Within PBEsol at r²SCAN's lattice, a complex of a phosphorus dopant on a silicon site and a titanium dopant on a hafnium site in zircon-type HfSiO₄ (C1-symmetric defect with net charge -3) is found to have a mean separation of the defect's phosphorus atom from 3 neighbouring oxygen atoms of 1.590 angstrom.